We ran r2SCAN on r2SCAN+rVV10 geometries on intact adsorbed TaF5 on a-HfO2 with OH coverage of 6.7 nm⁻² (coverage 0.84 per nm²) (remark: one small patch, and a learned potential made the glass) and found that its shift of the vacuum level by the adsorbate (relative to the adsorbate-free surface) is 0.96 eV.

When an orthorhombic (Pca2_1) ZrO2(001) ferroelectric capacitor with Ti-terminated TiN(111) electrodes at zero bias (8 cation planes thick, rock-salt TiN strained to fit the film, abrupt single-domain model, polarization counted from cubic fluorite, with 1/2 O added for each outermost cation at its top interface, polarized away from the top interface) is calculated with LDA on r2SCAN+rVV10 geometries (remark: not checked against measurements; a band edge is near the Fermi level in r2SCAN+rVV10, so carriers may spill into the film), the out-of-plane electric field in the film (negative if it opposes the polarization) is -1.3 MV/cm.

We ran RPBE on a single Mg adatom at an A step (with a square microfacet) of Hf(0001) (remark: the same calculation in r2SCAN+rVV10 missed its lab check on barriers; the slab's magnetism may be an artefact) and found that its hopping barrier on the upper terrace is 0.086 eV, its hopping barrier along the step's foot is 0.252 eV, its barrier for descending the step by a hop, from its upper edge is 0.582 eV, its Ehrlich-Schwoebel barrier by a hop (descent saddle less terrace saddle) is 0.633 eV, its barrier for descending the step by exchange, from its upper edge is 1.082 eV and its Ehrlich-Schwoebel barrier by exchange (descent saddle less terrace saddle) is 1.134 eV.

We ran rev-vdW-DF2 on CH3 adsorbate on Ir(211) predosed with 1.6 hfac per square nanometre (1.82 nm² cell, hfac: hexafluoroacetylacetonate) and found that its net Bader charge on the adsorbate is -0.10 e, its work function change on adsorption is -0.12 eV and its highest harmonic wavenumber of the adsorbate is 3043 cm-1.

When the reaction step RuCl4* + Al(CH3CH(CH2)CH3)3* → RuCl3* + Al(CH3CH(CH2)CH3)3Cl* on RuAl(110) with both Al and Ru in the terminating layer is calculated with r2SCAN+rVV10//rev-vdW-DF2 (remark: the same calculation in rev-vdW-DF2 missed its lab check; only an estimate, as no saddle converged; the slab's lower magnetic state isn't used; further bonds break past the saddle), the activation barrier from the separately adsorbed reactants is 1.93 eV.

We ran DFT-HSE06 on Hf on Si's site near the interface of monoclinic HfO2(001) on amorphous SiO2 (6.3 Å into the amorphous SiO2 from interface 2, at a site bonded to 4 O, Fermi level at the VBM of monoclinic HfO2, against hcp Hf and Si) (remark: one site in one model; a hybrid's energy for a metal is a doubtful reference; not checked against measurements) and found that its formation energy (charge 0) is -0.78 eV.

We ran r2SCAN+rVV10//rev-vdW-DF2 on SiI2(ads) → SiI(ads) + I(ads) on TaSi2(10-12) (Si termination, Si precoverage 15.7 nm⁻²) (1.53 nm² cell) (remark: not checked against measurements; the surface itself rearranges; the layer rearranges into a lower form than its reference; the layer is metastable) and found that its reaction energy (each species adsorbed separately) is -0.42 eV.

When Li_Ga–S_O in β-Ga2O3 [#12] (charge 0, on the Ga site with 4 O at 1.84 to 1.87 Å and the O site with 3 Ga at 1.84 to 1.94 Å, atom: S with 1 O at 1.73 Å, 2 Ga at 2.29 to 2.52 Å and 1 Li at 2.52 Å, part of the defect) is calculated with PBEsol ΔSCF on r2SCAN geometries (remark: such values missed their lab check, which had only other elements), the core-level S 2p binding-energy shift (relative to S on O's site at charge 0) is 1.19 eV.

We ran DFT-HSE06 on B on Si's site with added H near the interface of nitrided SiO2 on the polar faces of 4H-SiC (3.7 Å into the 4H-SiC from interface 1, the Si face, (0001), of 4H-SiC against nitrided SiO2) (remark: one site in one model; one charge is only metastable; this method missed its lab check) and found that its transition level above valence band of 4H-SiC (0/-1) is 3.51 eV.

We ran transition-state theory on RPBE with r2SCAN+rVV10's prefactor on a single Sb adatom at a B step (with a triangular microfacet) of Al(111) (remark: the same calculation in r2SCAN+rVV10 missed its lab check on barriers) and found that its rate per path of hopping along the step's foot (25 °C) is 8400 s⁻¹, its rate per path of hopping along the step's foot (100 °C) is 370000 s⁻¹, its rate per path of hopping along the step's foot (250 °C) is 2.7e+07 s⁻¹ and its rate per path of hopping along the step's foot (400 °C) is 2.9e+08 s⁻¹.

When an F atom (bonded to 3 La of the surface; F-surface La 2.45 to 2.60 Å; one of 2 alike) of reacted NF3 (split into NO (with O from the slab, on La and O) and 3 × F (on La)) on bare h-La2O3(0001) (coverage 0.83 per nm²) is calculated with r2SCAN+rVV10 (remark: other products may be lower), the height above the adsorbate-free surface's top heavy atom is 0.8 Å.

We ran DFT-r2SCAN on a Zn atom (bonded to 4 O; 3.66 Å from the defect) at an O vacancy (charge +2; the missing O was bonded to 1 In, 1 Ga and 2 Zn; nearest metals Zn at 2.1 Å, Zn at 2.3 Å, In at 2.4 Å, Ga at 2.4 Å and Zn at 3.3 Å) in amorphous phase of In-Ga-Zn-O with 2:1:3 cation stoichiometry (remark: such values missed their lab check; a learned potential made the glass) and found that its quadrupole coupling C_Q of ⁶⁷Zn is 15.9 MHz and its field-gradient asymmetry η is 0.80.

We ran DFT-r2SCAN on a C_B center in h-BN (net spin 1 μB at charge 0 and 0 μB at charge -1) (remark: such energies were too low in their lab check) and found that its vertical photoionization energy (electron release from charge -1) is 0.87 eV and its vertical emission energy if radiative (hole capture at charge -1) is 3.92 eV.

We ran RPBE//r2SCAN+rVV10 on the reaction Ga* + F* + C2H6(g) → Ga(C2H5)* + HF(g) at a top Ga atom (originally bonded to 5 F) on glassy GaF3 (1.39 nm² cell) (remark: not checked against measurements; one site of one small amorphous model) and found that its reaction energy of the ligand's uptake is 0.39 eV.

We ran DFT-r2SCAN on an O atom (bonded to 1 In, 1 Ga and 1 Zn; 2.76 Å from the defect) at an O vacancy with two H 2.2 and 4.7 Å away (charge +2; as one H on metal and a hydroxyl; the missing O was bonded to 2 In, 1 Ga and 1 Zn; the metals nearest to the vacant site are Zn at 2.0 Å, Ga at 2.1 Å, In at 2.5 Å, In at 2.9 Å and Ga at 3.2 Å) in amorphous phase of In-Ga-Zn-O with 1:2:1 cation stoichiometry (remark: such values missed their lab check; a learned potential made the glass) and found that its quadrupole coupling C_Q of ¹⁷O is 4.31 MHz and its field-gradient asymmetry η is 0.45.

When the band of the bend of OH bonded to Si (mixed with the Si-O stretch of OH bonded to Si; motion of the slab's own bonds; 2 modes per cell) at the reacting site before the step O-H* + SiMe3(NMe2) → O-SiMe3* + HNMe2 on α-cristobalite SiO2(101) surface with 4.9 single silanol groups per nm² (1.6 nm² cell) is calculated with DFT-PBEsol (remark: not checked against measurements; rough, from few k-points), the infrared intensity (per cell, summed over both in-plane directions) is 190 km/mol.

When the aqueous oxidation of the Si-H bond of SiH(SiH3)2-H (a cluster model of silicon) by H2O2 (4 further explicit waters, etchant at 1 mol/L, multistep oxidation) is calculated with ωB97M-V/SMD//B3LYP-D4 (remark: this method missed its lab check), the gas-phase electronic part of the Gibbs energy barrier at 25 °C is 108.7 kJ/mol, the continuum solvation part of the Gibbs energy barrier at 25 °C is -8.3 kJ/mol, the zero-point part of the Gibbs energy barrier at 25 °C is -3.8 kJ/mol, the thermal enthalpy part of the Gibbs energy barrier at 25 °C is 0.8 kJ/mol and the entropic (-TΔS) part of the Gibbs energy barrier at 25 °C is 47.6 kJ/mol.

We ran DFT-r2SCAN on a Ga atom (bonded to 4 O and 1 H; to 5 O without the defect; 2.02 Å from the defect) at an O vacancy holding one H (charge +1; as H on metal; the missing O was bonded to 3 Ga; nearest metals Ga at 1.9 Å, Ga at 2.0 Å, Ga at 2.1 Å, Ga at 3.0 Å and Ga at 3.5 Å) in amorphous GaZnO_x (Ga/Zn = 5/1) (remark: such values missed their lab check; a learned potential made the glass) and found that its quadrupole coupling C_Q of ⁷¹Ga is -21.0 MHz and its field-gradient asymmetry η is 0.83.

We ran DFT-r2SCAN on Mn substituting for Al at the coincidence interface of Al-terminated θ-CuAl2(001) with Ti(0001) (one solute atom per 1.08 nm², matched at 3:15 surface cells, rotated by 15°, Ti strained by 0.1% and -3.6%) (remark: this method missed its lab check; an idealized interface, with no sites tried inside the Ti; the partner has distorted; the host has moments that may be an artifact; the interface was relaxed in a higher electronic state; the conductor would break within itself first; the fracture surfaces are metastable) and found that its Rice-Wang change in the work of separation per solute atom (negative if embrittling) (solute on the CuAl2 fracture surface) is 0.17 eV and its change in the work of separation per area (solute on the CuAl2 fracture surface) is 0.03 J/m².

We ran PBE0-D3(BJ)/SMD//B3LYP-D4 on the aqueous oxidation of the Si-B bond of SiH2(OH)-BH3⁻ (a cluster model of boron-doped silicon) by ClO⁻ (3 further explicit waters, etchant at 1 mol/L, one-step oxidation) (remark: this method missed its lab check; continuum solvation is poor at so high a charge; only the oxidant's O transfer was searched, and its Cl transfer may be much faster) and found that its Gibbs energy barrier at 25 °C (largest rise from the reactants or any minimum reached first) is 77.3 kJ/mol and its log10 of the Eyring rate per bond in s⁻¹ (25 °C, 1 mol/L of etchant) is -0.8.

We ran HSE06-D3(BJ)//r2SCAN+rVV10 on the etch step (*Ge)2GeCl2 + H2O(g) → (*Ge)GeCl2(OH) + *GeH (H2O breaking the Ge-Ge back bond; once the site has reacted with 1 Cl2) on (100) germanium with a 2×1 dimer reconstruction and every dimer atom singly Cl-terminated (1.28 nm² cell) (remark: includes the strain of a crowded layer; its k-points omit Γ, so the gap may be too wide) and found that its computed gap of the thin slab with its surface states (before the step) is 1.66 eV, its highest occupied level of the slab (before the step, relative to vacuum) is -6.68 eV, its lowest unoccupied level of the slab (before the step, relative to vacuum) is -5.02 eV and its computed gap of the thin slab with its surface states (with the products adsorbed) is 1.79 eV.

When cubic SrTiO3 (Pm-3m) with a 6.25% Y fraction on the Sr sublattice (1.0×10²¹ cm⁻³) (periodic array of neutral dopants, at the undoped r2SCAN lattice, no spin-orbit coupling) is calculated with DFT-r2SCAN (remark: not checked against measurements; forms that distort the whole host were lower), the dopant scattering potential for electrons (rms matrix element times cell volume, between states 0.80 Å⁻¹ apart and 0.09 eV from the band edge) is 5 eV Å³.

We ran rev-vdW-DF2 on the band of the antisymmetric C-H stretch of CH3 bonded to Si (2 modes per cell) at the reacting site after the step SiH3CH3(g) → SiH2CH3* + H* (at two bonded surface atoms (bare Ge and bare Ge)) on Si(110) slab with H atoms on the remaining surface sites (1.3 nm² cell) (remark: the product may have lower forms) and found that its harmonic wavenumber (intensity-weighted mean) is 3015 cm-1.

We ran HISS on a normal As-As bond close to the interface between Al2O3 and the As-terminated In0.5Ga0.5As(001) surface (1.2 Å into the In0.5Ga0.5As from interface 1, the upper As-terminated (001) face of In0.5Ga0.5As against Al2O3, total charge 0, reaction: among the atoms of As-As + NH3, a step that breaks As-Al, O-Al and N-H and forms As-H) (remark: one path at one site in one model; the products have a lower arrangement; not checked against measurements) and found that its energy of the final state relative to the neutral site alone and NH3 in the gas is -0.03 eV.